Simulation summary

Q: What does PBEsol give for In at the Zn position in ZnHf3O (Cmcm) (1 of 6 replaced)?
A: The substitution energy E_sub is 0.41 eV.

Task: estimate the r2SCAN result for Ge substituting for As in Ba2Ca2As2O (I4/mmm) (1 in 10).
Answer: substitution energy E_sub 2.55 eV

Q: What does PBEsol give for Cd at the Ca position in PtCaF6 (R-3) (1 of 4 replaced)?
A: The substitution energy E_sub is 5.50 eV.

Task: estimate the LDA result for Hg at the Zn position in ZnAg2I4 (Pmn2_1) (1 of 4 replaced) (remark: doubtful: it includes the strain energy of another functional's geometry).
Answer: substitution energy E_sub 0.87 eV

Q: What does PBEsol give for Au at the Rh position in GaRh2Hf (P4/mmm) (1 of 16 replaced)?
A: The substitution energy E_sub is 1.82 eV.

Q: What does MACE-MPA-0 (machine-learned potential) give for Sb at the Se position (next to 4 Hg) in Hg2Mg3Se5 (I-4m2) (1 of 25 replaced)?
A: The substitution energy E_sub is 0.96 eV.

Q: What does PBEsol give for Ba at the Sr position in TiSrO3 (R-3c) (1 of 8 replaced)?
A: The substitution energy E_sub is 0.26 eV.

Task: estimate the r²SCAN+D3(BJ) result for I at the Te position in ZrHfCTe (P6_3mc) (1 of 8 replaced) (remark: doubtful).
Answer: substitution energy E_sub 0.87 eV

Q: What does PBEsol give for Al substituting for Cu in CuO (I4/m) (1 in 16)?
A: The substitution energy E_sub is -4.89 eV.

Q: What does r2SCAN give for Ta at the Zr position (8-fold site) in NiZr5Sb3 (P6_3/mcm) (1 of 20 replaced)?
A: The substitution energy E_sub is 1.29 eV.

Task: estimate the HSE06 result for Ir at the Bi position in Bi2Si3O9 (P6_3/m) (1 of 4 replaced) (remark: doubtful: it includes the strain energy of another functional's geometry).
Answer: substitution energy E_sub 4.22 eV

Q: What does HSE06 give for Pt at the Cu position in Cu2CaSi (P6_3/mmc) (1 of 16 replaced)?
A: The substitution energy E_sub is -1.39 eV.

Task: estimate the PBEsol result for Sr at the Ba position (10-fold site) in Ba4OBr6 (P6_3mc) (1 of 16 replaced).
Answer: substitution energy E_sub 0.30 eV

Task: estimate the SevenNet-l3i5 (machine-learned potential) result for B at the C position in InSc3C (R-3m) (1 of 7 replaced).
Answer: substitution energy E_sub 1.41 eV

Task: estimate the r²SCAN+rVV10+SOC result for Zr at the Sc position (site 2 of 2) in AlSc2N3 (Pmmn) (1 of 16 replaced).
Answer: substitution energy E_sub 0.44 eV

Task: estimate the PBEsol result for Gd at the La position in IrLaSr (P3m1) (1 of 9 replaced).
Answer: substitution energy E_sub 0.15 eV

Task: estimate the r2SCAN result for Se substituting for S in Y6ZnTe3S2 (C2/m) (1 in 6).
Answer: substitution energy E_sub 0.41 eV

Q: What does SevenNet-0 (machine-learned potential) give for Ni at the Pd position (next to 4 Hf and 8 Pd) in AlPd6Hf (P4/mmm) (1 of 24 replaced)?
A: The substitution energy E_sub is 0.44 eV.

Task: estimate the MS0 result for Te at the Bi position (5-fold site) in BiAt (C2/m) (1 of 12 replaced) (remark: doubtful: it includes the strain energy of another functional's geometry).
Answer: substitution energy E_sub 0.95 eV

Task: estimate the WC result for Zr at the La position in Cu2La2O5 (P4_2/m) (1 of 8 replaced) (remark: doubtful: it includes the strain energy of another functional's geometry).
Answer: substitution energy E_sub -0.08 eV

Task: estimate the PBEsol result for In substituting for Cd (next to 1 S and 3 Se) in Mg2Cd2S3Se (P3m1) (1 in 8).
Answer: substitution energy E_sub 1.04 eV

Task: estimate the r²SCAN+SOC result for Li at the Pd position in hexagonal PdTe (1 of 16 replaced) (remark: doubtful: it includes the strain energy of another functional's geometry).
Answer: substitution energy E_sub -0.95 eV

Task: estimate the HSE06 result for N at the S position (site 1 of 3) in a sheet of WTaS3Se (1 of 18 replaced) (remark: doubtful: it includes the strain energy of another functional's geometry).
Answer: substitution energy E_sub 1.91 eV

Task: estimate the vdW-DF-cx result for Hg at the Zn position in ZnY4Se3 (Pm-3m) (1 of 4 replaced) (remark: doubtful: it includes the strain energy of another functional's geometry).
Answer: substitution energy E_sub -0.79 eV